clean (100) surface of TiN, surface Ti atom (bonded to 5 N, and to C of the adsorbate; 0.1 Å below the adsorbate-free surface's top heavy atom; one of 2 alike) beside the adsorbed product of the step RuCp2 → Ru(C5H5)* + C5H5*, adsorbed at a surface density of 0.86 × 10¹⁴ per cm²
functional: RPBE ΔSCF on r2SCAN+rVV10 geometries
remark: its lab check passed, but had no case like this; the product may have lower forms
Ti 2p3/2 CLS relative to the substrate component: 0.15 eV

bare C54-TiSi2(001), surface Ti atom (bonded to 5 Si, and to Cl of the adsorbate; 0.1 Å above the adsorbate-free surface's top heavy atom) beside reacted HCl (split into Cl (on Ti) and H (on Si and Ti)), coverage 0.64 per nm²
functional: r2SCAN ΔSCF on r2SCAN+rVV10 geometries
remark: its lab check passed, but had no case like this; the thin slab distorts; the surface is metastable, as it has a lower form; includes a rearrangement of the slab; other products may be lower
Ti 2p3/2 CLS relative to the substrate component: 0.86 eV
Ti 2p3/2 CLS in the initial-state approximation, relative to the substrate peak: 1.23 eV
final-state relaxation term in BE(Ti 2p3/2) − BE(substrate Ti 2p3/2): -0.37 eV